First-principles data

formula  case  method  remark  result
an O vacancy in amorphous Ga-Zn oxide (Ga:Zn = 1:5)  150-atom sample no. 1  DD-PBE0 + transition-state theory with r2SCAN prefactors  a learned potential made the glass; not checked against measurements  Arrhenius pre-exponential of the diffusivity as log10(D0 in cm²/s), q = +2, T = 100–400 °C -1.4
interstitial H in amorphous In-Ga-Zn oxide (In:Ga:Zn = 5:1:3)  168-atom sample no. 2  DD-PBE0 + transition-state theory with r2SCAN prefactors  a learned potential made the glass; the activation energy is too high, to judge by measurements  Arrhenius pre-exponential of the diffusivity as log10(D0 in cm²/s), q = +1, T = 100–400 °C -0.6
interstitial hydrogen in amorphous indium gallium oxide (In:Ga = 2:1)  180-atom sample no. 6  HISS + transition-state theory with r2SCAN prefactors  a learned potential made the glass; the activation energy is too high, to judge by measurements  Arrhenius pre-exponential of the diffusivity as log10(D0 in cm²/s), q = +1, T = 100–400 °C -1.0